First-principles data

Rh on Ge's site in rutile GeO2 (P42/mnm) (charge 0, spin 1/2, about D2h symmetry) was studied in r²SCAN on HSE06 geometries, where its N↑ − N↓ summed over all Ge atoms equals -0.01 electrons, its N↑ − N↓ summed over all O atoms equals 0.39 electrons and its N↑ − N↓ summed over all Rh atoms equals 0.62 electrons.